DFT results

formula, system, method, remark, initial-state ΔBE(O 1s) vs. the O mean in the defect-free film [eV], "O 1s BE shift (initial state only, same atom, defective minus pristine) [eV]"
reduced-density amorphous InGaZnO₄ (ρ = 5.53 g cm⁻³), "O atom (bonded to 2 In and 1 Ga; 3.63 Å from the defect) at interstitial H (charge +1; as a hydroxyl; nearest metals In at 2.7 Å, In at 2.8 Å, In at 3.0 Å, Ga at 3.2 Å and Ga at 3.3 Å)", r2SCAN meta-GGA, "not checked against measurements; a learned potential made the glass; includes a lasting rearrangement of the glass; without the cell's charged background, about 0.2 eV higher per unit of positive charge; with the core hole its sign may differ", -0.20, -0.29
amorphous In-Ga-Zn-O (In:Ga:Zn = 10:1:1), "O atom (bonded to 3 In and 1 Ga; 2.75 Å from the defect) at an O vacancy holding one H (charge +1; as H on metal; the missing O was bonded to 2 Ga and 1 Zn; nearest metals Ga at 1.8 Å, Zn at 1.9 Å, Ga at 2.8 Å, Ga at 3.2 Å and In at 3.5 Å)", r2SCAN meta-GGA, "not checked against measurements; a learned potential made the glass; without the cell's charged background, about 0.2 eV higher per unit of positive charge; with the core hole its sign may differ", 0.37, -0.01
amorphous In-Zn oxide (In:Zn = 1:2), "O atom (bonded to 1 In and 3 Zn; 3.22 Å from the defect) at an O vacancy holding one H (charge +1; as H on metal; the missing O was bonded to 3 In and 2 Zn; nearest metals Zn at 1.9 Å, In at 2.1 Å, In at 2.5 Å, In at 2.7 Å and Zn at 2.7 Å)", r2SCAN meta-GGA, "not checked against measurements; a learned potential made the glass; without the cell's charged background, about 0.2 eV higher per unit of positive charge; with the core hole its sign may differ", 0.14, 0.07
amorphous In-Ga-Zn-O (In:Ga:Zn = 1:3:6), "O atom (bonded to 1 Ga and 2 Zn; 3.69 Å from the defect) at interstitial H (charge +1; as a hydroxyl; nearest metals Ga at 2.5 Å, Zn at 2.6 Å, In at 3.0 Å, Zn at 3.0 Å and Zn at 3.1 Å)", r2SCAN meta-GGA, "not checked against measurements; a learned potential made the glass; without the cell's charged background, about 0.2 eV higher per unit of positive charge; with the core hole its sign may differ", -0.17, 0.27
Ga₂O₃ with an amorphous structure, "O atom (bonded to 3 Ga; 3.64 Å from the defect) at an O vacancy (charge +2; the missing O was bonded to 3 Ga; nearest metals Ga at 2.1 Å, Ga at 2.1 Å, Ga at 2.2 Å, Ga at 3.1 Å and Ga at 3.1 Å)", r2SCAN meta-GGA, "not checked against measurements; a learned potential made the glass; without the cell's charged background, about 0.2 eV higher per unit of positive charge; with the core hole its sign may differ", -0.77, -0.04
amorphous In-Ga-Zn-O (In:Ga:Zn = 3:2:1), "O atom (bonded to 3 In and 1 Zn; 3.25 Å from the defect) at an O vacancy (charge 0; the missing O was bonded to 1 In, 1 Ga and 1 Zn; nearest metals Zn at 1.6 Å, Ga at 1.6 Å, In at 2.2 Å, Ga at 3.2 Å and Ga at 3.7 Å)", r2SCAN meta-GGA, not checked against measurements; a learned potential made the glass; with the core hole its sign may differ, 0.30, -0.09
amorphous In-Ga-Zn oxide (In:Ga:Zn = 2:3:1), "O atom (bonded to 1 In, 2 Ga and 1 Zn; 2.37 Å from the defect) at an O vacancy with one H 2.9 Å away (charge -1; as H on metal; the missing O was bonded to 2 In and 2 Ga; the metals nearest to the vacant site are Zn at 0.9 Å, In at 2.2 Å, In at 2.4 Å, Ga at 2.6 Å and Zn at 3.4 Å)", r2SCAN meta-GGA, "not checked against measurements; a learned potential made the glass; metals trap two of the electrons, and in HSE06 such forms are almost never as stable as charge +1; without the cell's charged background, about 0.2 eV higher per unit of positive charge; with the core hole its sign may differ", 0.27, 0.31
amorphous In-Ga-Zn-O (In:Ga:Zn = 5:1:6), "O atom (bonded to 2 In and 1 Zn; 3.51 Å from the defect) at an O vacancy (charge 0; the missing O was bonded to 4 Zn; nearest metals Zn at 1.5 Å, Zn at 1.6 Å, Zn at 1.7 Å, Zn at 2.9 Å and Zn at 3.2 Å)", r2SCAN meta-GGA, not checked against measurements; a learned potential made the glass; with the core hole its sign may differ, -0.08, -0.04
amorphous In-Ga-Zn-O (In:Ga:Zn = 3:1:1), "O atom (bonded to 4 In; 3.84 Å from the defect) at an O vacancy (charge 0; the missing O was bonded to 3 In and 1 Zn; nearest metals In at 1.8 Å, In at 2.1 Å, Zn at 2.4 Å, In at 2.4 Å and Ga at 2.9 Å)", r2SCAN meta-GGA, not checked against measurements; a learned potential made the glass; with the core hole its sign may differ, 0.41, 0.12
amorphous In-Zn oxide (In:Zn = 5:1), "O atom (bonded to 4 In; 3.86 Å from the defect) at interstitial H (charge -1; as a hydroxyl; nearest metals Zn at 2.2 Å, In at 2.4 Å, In at 2.5 Å, In at 2.7 Å and In at 3.1 Å)", r2SCAN meta-GGA, "not checked against measurements; a learned potential made the glass; the structure isn't a minimum in HSE06; it may ionize in a larger cell; metals trap two of the electrons, and in HSE06 such forms are almost never as stable as charge +1; includes a lasting rearrangement of the glass; without the cell's charged background, about 0.2 eV higher per unit of positive charge; with the core hole its sign may differ", 0.37, -0.19
"gallium zinc oxide (amorphous, 1 Ga per 5 Zn)", "O atom (bonded to 1 Ga and 3 Zn; 3.88 Å from the defect) at interstitial H (charge -1; as a hydroxyl; nearest metals Zn at 2.3 Å, Zn at 2.3 Å, Zn at 2.4 Å, Zn at 2.4 Å and Zn at 2.5 Å)", r2SCAN meta-GGA, "not checked against measurements; a learned potential made the glass; it may ionize in a larger cell; metals trap two of the electrons, and in HSE06 such forms are almost never as stable as charge +1; includes a lasting rearrangement of the glass; without the cell's charged background, about 0.2 eV higher per unit of positive charge; with the core hole its sign may differ", -0.11, -0.29
"indium gallium oxide (amorphous, 1 In per 1 Ga)", "O atom (bonded to 3 In and 1 Ga; 3.30 Å from the defect) at interstitial H (charge +1; as a hydroxyl; nearest metals In at 2.6 Å, In at 2.6 Å, In at 3.0 Å, In at 3.4 Å and In at 3.4 Å)", r2SCAN meta-GGA, "not checked against measurements; a learned potential made the glass; without the cell's charged background, about 0.2 eV higher per unit of positive charge; with the core hole its sign may differ", 0.05, 0.06